Si2CN4 (space group #41), scandium substitutional on carbon (Sc_C)
functional: DFT (r2SCAN)
unpaired electrons (charge +3): 0.0
unpaired electrons (charge +2): 1
unpaired electrons (charge +1): 0.0
unpaired electrons (charge 0): 1
unpaired electrons (charge -1): 0.0
unpaired electrons (charge -2): 1

ordered Ga0.75Al0.25P (space group #215), oxygen substitutional on phosphorus (O_P), an ordered alloy
functional: DFT (r2SCAN)
unpaired electrons (charge +1): 0.0
unpaired electrons (charge 0): 1
unpaired electrons (charge -1): 0.0

zircon (ZrSiO4), zinc interstitial (Zn_i)
functional: DFT (r2SCAN)
remark: the spin is unsure; a lower state may be missing
unpaired electrons (charge +2): 0.0
unpaired electrons (charge +1): 1
unpaired electrons (charge 0): 0.0
local moment on the Zn atom (charge +1, in its PAW sphere): 0.13 μB

α-TeO2, rhodium substitutional on tellurium (Rh_Te)
functional: DFT (r2SCAN)
remark: the spin is unsure
unpaired electrons (charge -5): 0.0
local moment on the Rh atom (charge +4, in its PAW sphere): 1.15 μB
local moment on the Rh atom (charge +3, in its PAW sphere): 0.94 μB
local moment on the Rh atom (charge +1, in its PAW sphere): 0.91 μB
local moment on the Rh atom (charge -2, in its PAW sphere): 0.80 μB

ordered Ga0.25Al0.75P (space group #215), silicon interstitial (Si_i), an ordered alloy
functional: DFT (r2SCAN)
remark: the spin is unsure; a lower state may be missing
unpaired electrons (charge +2): 0.0
unpaired electrons (charge 0): 0.0
unpaired electrons (charge -1): 1
local moment on the Si atom (charge -1, in its PAW sphere): 0.01 μB

rhombohedral perovskite LaAlO3, cobalt substitutional on aluminum (Co_Al)
functional: DFT (r2SCAN)
unpaired electrons (charge +2): 2
unpaired electrons (charge +1): 1
unpaired electrons (charge 0): 0.0
unpaired electrons (charge -1): 3
unpaired electrons (charge -2): 2
local moment on the Co atom (charge +2, in its PAW sphere): 1.37 μB

YAG (Y3Al5O12) (space group Ia-3d), interstitial Cl
functional: DFT (r2SCAN)
remark: the spin is unsure; a lower state may be missing; the guest may have taken a host atom's site
unpaired electrons (charge +2): 1
unpaired electrons (charge +1): 0.0
unpaired electrons (charge 0): 1
local moment on the Cl atom (charge +2, in its PAW sphere): 0.12 μB
local moment on the Cl atom (charge 0, in its PAW sphere): 0.00 μB

α-Bi2Se3, Ce on Bi's site
functional: r2SCAN+rVV10
unpaired electrons (charge +1): 0.0
unpaired electrons (charge 0): 1